DFT results

Crystal  System  Method  Substitution energy E$_{sub}$ [eV]
stannite Cu$_{2}$HgGeS$_{4}$  vanadium at the Hg position, substitution level 1/5  DFT (PBEsol)  -0.24